DFT results

According to DFT-r2SCAN, C1 Sb1 Y3 (No. 127) has a density of states at the Fermi energy including spin-orbit interaction of 0.72 per eV per atom.
According to DFT-r2SCAN, Ag4 Ca1 In2 Zn1 (No. 166) (remark: metallic, and in good metals electrons carry most of the heat) has a Pugh's ratio B/G of 4.73, a speed of sound (longitudinal) of 3.04 km s⁻¹, a transverse acoustic velocity of 1.23 km s⁻¹, a vm of 1.40 km s⁻¹, a θD of 152 K and an amorphous limit of the lattice thermal conductivity of 0.41 W/m-K.